First-principles data

* La2Zr2As2O3 [I4/mmm]: DFT (r2SCAN) mean atomic volume 19 Å³/atom
* KMgBe₃F₉ [R3, No. 146]: DFT (r2SCAN) mean atomic volume 14 Å³/atom
* GaSnPN₄ [I4̄, No. 82]: DFT (r2SCAN) mean atomic volume 12 Å³/atom
* Na2PbHfSi2O8 [P-3m1]: hybrid DFT (HSE06) mean atomic volume 13 Å³/atom